cubic magnesium peroxide (space group Pa-3), ε_[001] = +1.5%, uniaxial | MACE-MPA-0 (machine-learned potential) | energy relative to the unstrained cell 1.010 meV/atom | uniaxial stress, positive in tension 2.196 GPa
chalcopyrite MgSiAs2 (space group I-42d), -2% biaxial strain in the (110) plane | PET-OMat-S+D3(BJ) (machine-learned potential) | energy relative to the unstrained cell 4.390 meV/atom | mean in-plane stress, positive in tension -1.573 GPa
Al5C3N (space group P63mc), -1.5% biaxial strain in the (10-10) plane | PET-MAD-S 1.6 (machine-learned potential) | energy relative to the unstrained cell 5.710 meV/atom | mean in-plane stress, positive in tension -5.483 GPa
wurtzite ZnO (space group P63mc), +1.6% biaxial strain in the (10-10) plane | Tersoff (force field) | energy relative to the unstrained cell 4.188 meV/atom | mean in-plane stress, positive in tension 3.617 GPa
rhombohedral ordered InSe0.75S0.25 (space group R3m), +1% axial strain along [11-20] at fixed cross-section | r2SCAN+D3(BJ)-ATM | energy relative to the unstrained cell 0.646 meV/atom | uniaxial stress, positive in tension 0.708 GPa
monoclinic BaHBrCl (space group Pm), biaxially strained by +0.5% in the (001) plane | r2SCAN+D4 | energy relative to the unstrained cell 0.193 meV/atom | mean in-plane stress, positive in tension 0.223 GPa
cubic BiCoZr (space group F-43m), ε_[110] = +1%, uniaxial | AM05 | energy relative to the unstrained cell 0.935 meV/atom | uniaxial stress, positive in tension 1.604 GPa
tetragonal ordered Mg0.2Cd0.8Te (space group I-4m2), biaxially strained by -2% in the (001) plane | PET-OMat-S (machine-learned potential) | energy relative to the unstrained cell 3.307 meV/atom | mean in-plane stress, positive in tension -0.750 GPa
rhombohedral MoLa6O12 (space group R-3), biaxially strained by +0.75% in the (10-10) plane | DFT-r2SCAN | energy relative to the unstrained cell 1.118 meV/atom | mean in-plane stress, positive in tension 1.477 GPa
beta-Sn (space group I41/amd), -0.5% uniaxial strain along [001] | GFN1-xTB (tight binding) | energy relative to the unstrained cell 0.692 meV/atom | uniaxial stress, positive in tension -1.564 GPa
rhombohedral KFrI2 (space group R-3m), +3% equibiaxial strain in (0001), other strain components zero | BEEF-vdW | energy relative to the unstrained cell 5.734 meV/atom | mean in-plane stress, positive in tension 0.529 GPa
monoclinic In2Ag2SeS3 (space group C2), biaxially strained by +1% in the (001) plane | DFT-PBEsol | energy relative to the unstrained cell 0.941 meV/atom | mean in-plane stress, positive in tension 0.612 GPa